First-principles data

Crystal & Symmetry & Functional & Remark & Result \\
\hline
MgAl$_2$GeN$_4$ & I$\bar{4}$2m, No. 121 & LDA & doubtful & hole mass (harmonic mean over directions) 0.716 m_e \\
Hg$_2$Cd$_2$SeTe$_3$ & Fmm2, No. 42 & mBJ & - & hole mass (harmonic mean over directions) 0.209 m_e \\
Ca2TiGeO6 & Fm-3m & LDA & - & hole mass (harmonic mean over directions) 1.040 m_e; shear modulus (Hill average) 122.3 GPa; Young's modulus (Hill average) 308.0 GPa; elastic constant C11 392.7 GPa; elastic constant C12 123.4 GPa \\
MgCdZn$_2$Te$_2$Se$_2$ & C2, No. 5 & MGGAC & - & hole mass (harmonic mean over directions) 0.413 m_e \\
Fr$_2$CsBiH$_2$F$_4$ & I4/mmm, No. 139 & r2SCAN & - & hole mass (harmonic mean over directions) 0.692 m_e \\
MgCdHg$_2$S$_4$ & P3m1, No. 156 & r2SCAN & - & hole mass (harmonic mean over directions) 0.282 m_e \\
Ga5PAs4 & Imm2 & PBEsol & - & hole mass (harmonic mean over directions) 0.109 m_e; shear modulus (Hill average) 45.09 GPa; Young's modulus (Hill average) 112.0 GPa; Poisson's ratio (Hill average) 0.241; Vickers hardness (empirical estimate) 6.809 GPa \\
Al$_7$AsSb$_6$ & R3m, No. 160 & r2SCAN & - & hole mass (harmonic mean over directions) 0.223 m_e \\
Sr$_2$PdH$_4$ & I4/mmm, No. 139 & r2SCAN & - & hole mass (harmonic mean over directions) 0.941 m_e \\
Sr$_2$PtO$_4$ & Cmmm, No. 65 & SG4 & - & hole mass (harmonic mean over directions) 1.429 m_e \\
HfZr$_3$O$_8$ & C222, No. 21 & r2SCAN & doubtful & hole mass (harmonic mean over directions) 1.173 m_e \\
BaHOI & P63mc & PBEsol+D3(BJ) & - & hole mass (harmonic mean over directions) 1.127 m_e \\
AgScGeS4 & I-4 & SOGGA & doubtful: it relaxed to a cell whose proportions differ from the given one's by over 8% & hole mass (harmonic mean over directions) 1.849 m_e \\
AuCdI$_3$ & C2/m, No. 12 & rVV10 & doubtful & hole mass (harmonic mean over directions) 1.106 m_e \\
FrRb$_2$TaO$_4$ & I$\bar{4}$2m, No. 121 & LDA & doubtful & hole mass (harmonic mean over directions) 5.174 m_e \\
Ti2Ru3P2 & R3m & optB88-vdW & - & hole mass (harmonic mean over directions) 0.363 m_e \\